First-principles data

HSE06 on r²SCAN geometries run on cubic gallium monoarsenide (GaAs) (F4̄3m, No. 216), carbon on the arsenic sublattice at the As core of a vacancy-type Frank partial, Burgers vector 1/3⟨111⟩, line along ⟨110⟩, fault plane (111), lowest core structure found, one defect per 16.0 Å of line (remark: not checked against measurements) finished: most stable charge state (at the core, Fermi level at mid-gap) = -1 e, most stable charge state (in the bulk, Fermi level at mid-gap) = -1 e
DD-PBE0 on r²SCAN geometries run on Ga_i in amorphous Al₃O₃N, Fermi level at mid-gap (remark: not checked against measurements; a learned potential made the glass) finished: most stable charge state = 1 e
HSE06 on r²SCAN geometries run on Mg interstitial in hydrogenated amorphous silicon carbonitride (a-SiCN:H, 21 at.% H), Fermi level at mid-gap (remark: not checked against measurements; the glass is a bond-switching model; no lower charge was tried; the guest binds to a flaw of the glass in some cells) finished: most stable charge state = 0.00 e
DD-PBE0 on r²SCAN geometries run on Mg_i in amorphous SrTiO₃, Fermi level at mid-gap (remark: not checked against measurements; a learned potential made the glass) finished: most stable charge state = 2 e
PBEsol on r²SCAN geometries run on Ni atom added to borophosphosilicate glass (3 B : 2 P : 14 Si), Fermi level at mid-gap (remark: not checked against measurements; the glass is a bond-switching model) finished: most stable charge state = 1 e
DD-PBE0 on r²SCAN geometries run on an extra Ti atom in amorphous SiOₓ with x = 1.5, Fermi level at mid-gap (remark: not checked against measurements; the glass is a bond-switching model; charge or spin leaves the guest in some cells) finished: most stable charge state = 1 e
DD-PBE0 on r²SCAN geometries run on an extra Ag atom in amorphous HfO2, Fermi level at mid-gap (remark: not checked against measurements; a learned potential made the glass) finished: most stable charge state = 1 e
r²SCAN run on Ag_i in amorphous Si₂N₂O, Fermi level at mid-gap (remark: not checked against measurements; a learned potential made the glass; the guest binds to a flaw of the glass in some cells) finished: most stable charge state = 1 e
r²SCAN run on an extra Sb atom in hydrogenated amorphous silicon, with 10% H, Fermi level at mid-gap (remark: not checked against measurements; a learned potential made the glass; no lower charge was tried; the cell was lower at charge 0, which isn't counted) finished: most stable charge state = -1 e
r²SCAN run on Sn_i in amorphous TiO₂, Fermi level at mid-gap (remark: not checked against measurements; a learned potential made the glass) finished: most stable charge state = 4 e
r²SCAN+rVV10 on r²SCAN geometries run on Ir_i in amorphous Y₂Si₂O₇, Fermi level at mid-gap (remark: not checked against measurements; a learned potential made the glass) finished: most stable charge state = 1 e
HSE06 on r²SCAN geometries run on interstitial Ni in a bond-switching model of normal-density amorphous SiO₂, Fermi level at mid-gap (remark: not checked against measurements; the glass is a bond-switching model) finished: most stable charge state = 1 e
HSE06 on r²SCAN geometries run on hexagonal carborundum (SiC) (P6₃mc, No. 186), B_i at the 90° C-core Shockley partial in the basal plane, 4H polytype, Burgers vector 1/3⟨1-100⟩, line along ⟨11-20⟩, glide plane (0001), core structure: glide set, with the single-period reconstruction, one defect per 12.3 Å of line (remark: not checked against measurements) finished: most stable charge state (at the core, Fermi level at mid-gap) = -1 e, most stable charge state (in the bulk, Fermi level at mid-gap) = 1 e, transition level above the bulk valence band (+1/-1, at the core) = 1.54 eV, transition level above the bulk valence band (+3/+2, in the bulk) = 1.02 eV, transition level above the bulk valence band (+2/+1, in the bulk) = 1.48 eV, transition level above the bulk valence band (+1/-1, in the bulk) = 2.61 eV
HSE06 on r²SCAN geometries run on cubic indium monophosphide (InP) (F4̄3m, No. 216), Li_i at the 90° P-core Shockley partial, Burgers vector 1/6⟨112⟩, line along ⟨110⟩, glide plane (111), core structure: glide set, with the double-period reconstruction, one defect per 16.7 Å of line (remark: not checked against measurements) finished: most stable charge state (at the core, Fermi level at mid-gap) = 1 e, most stable charge state (in the bulk, Fermi level at mid-gap) = 1 e
HSE06 on r²SCAN geometries run on cubic germanium (Ge) (Fd3̄m, No. 227), N interstitial at the 90° Shockley partial dislocation, Burgers vector 1/6⟨112⟩, line along ⟨110⟩, glide plane (111), core structure: glide set, with the double-period reconstruction, one defect per 16.1 Å of line (remark: not checked against measurements; an electronic state is unsure) finished: most stable charge state (at the core, Fermi level at mid-gap) = -1 e, most stable charge state (in the bulk, Fermi level at mid-gap) = -1 e, transition level above the bulk valence band (0/-1, at the core) = 0.07 eV, transition level above the bulk valence band (+1/-1, in the bulk) = 0.34 eV
PBEsol on r²SCAN geometries run on Mn_i in amorphous Si₃N₄, Fermi level at mid-gap (remark: not checked against measurements; a learned potential made the glass; no lower charge was tried; the guest binds to a flaw of the glass in some cells; this method may prefer other sites) finished: most stable charge state = 0.00 e
HSE06 on r²SCAN geometries run on cubic gallium(III) antimonide (GaSb) (F4̄3m, No. 216), Be_i at the 30° Sb-core Shockley partial, Burgers vector 1/6⟨112⟩, line along ⟨110⟩, glide plane (111), core structure: glide set, with its core atoms paired along the line, one defect per 17.3 Å of line (remark: not checked against measurements; an electronic state is unsure) finished: most stable charge state (at the core, Fermi level at mid-gap) = 0.00 e, most stable charge state (in the bulk, Fermi level at mid-gap) = 0.00 e, transition level above the bulk valence band (0/-2, at the core) = 0.59 eV
HSE06 on r²SCAN geometries run on hexagonal zinc monoxide (ZnO) (P6₃mc, No. 186), substitutional Hg on the Zn site at a pure-edge threading dislocation (b = a), Burgers vector 1/3⟨11-20⟩, line along [0001], glide plane (1-100), core structure: 8 ring, one defect per 10.4 Å of line (remark: not checked against measurements) finished: most stable charge state (at the core, Fermi level at mid-gap) = 0.00 e, most stable charge state (in the bulk, Fermi level at mid-gap) = 0.00 e
HSE06 on r²SCAN geometries run on Si (Fd-3m), interstitial Pd at the perfect screw dislocation, Burgers vector 1/2⟨110⟩, line along ⟨110⟩, core structure: glide set, reconstructed with a double period, one defect per 15.4 Å of line (remark: not checked against measurements) finished: most stable charge state (at the core, Fermi level at mid-gap) = 0.00 e, most stable charge state (in the bulk, Fermi level at mid-gap) = 0.00 e